TcO2F (space group No. 74) | r2SCAN | nearest neighbours (Tc–O): 1.81 Å | nearest neighbours (Tc–F): 2.06 Å